Computed values

r2SCAN run on Cd5Hg2ZnS8 (space group P1), neutral Hg_{Cd} (site 4 of 5), 32-atom cell, from the pure elements finished: energy of formation = 1.21 eV
PBEsol run on InGaAsSb (space group Pmm2), neutral As interstitial, 24-atom cell, from the pure elements finished: energy of formation = 2.10 eV
SevenNet-0 (machine-learned potential) run on W2Se3Te (space group P-6m2), neutral V_{W} (site 3 of 3), 36-atom cell, from the pure elements (remark: doubtful: it includes the strain energy of another functional's geometry) finished: energy of formation = 2.72 eV
SevenNet-0 (machine-learned potential) run on HfTiNbSi6 (space group Cm), neutral V_{Si} (next to 4 Hf, 1 Nb and 4 Si), 36-atom cell, from the pure elements finished: energy of formation = 1.19 eV
r2SCAN+SOC run on BaSrZn2Sn2 (space group P-3m1), neutral Zn_{Sn}, 24-atom cell, from the pure elements finished: energy of formation = 1.51 eV
SCAN+rVV10 run on BaAuAl6 (space group P4/mmm), neutral Al interstitial, 32-atom cell, from the pure elements (remark: doubtful: it includes the strain energy of another functional's geometry) finished: energy of formation = 1.13 eV
r2SCAN run on V3AlC2 (space group P63/mmc), neutral Al-on-V antisite (3-fold site), 48-atom cell, from the pure elements finished: energy of formation = 1.66 eV
HSE06 run on In5Al2P4Sb3 (space group Cm), neutral Al_{i}, 42-atom cell, from the pure elements (remark: doubtful: it includes the strain energy of another functional's geometry) finished: energy of formation = 2.49 eV